## TiN (titanium mononitride) (Fm-3m, no. 225), uniaxial deformation normal to the (110) planes, Poisson effect suppressed
r2SCAN results
remark: run without spin, though a magnetic state lies lower at the highest stress; past the first instability in r2SCAN
strain energy (at 9% tensile strain): 110.4 meV/atom
strain energy (at 12% tensile strain): 183.5 meV/atom
strain energy (at 15% tensile strain): 268.2 meV/atom
strain energy (at 18% tensile strain): 361.3 meV/atom
strain energy (at 21% tensile strain): 460.2 meV/atom
strain energy (at 24% tensile strain): 562.3 meV/atom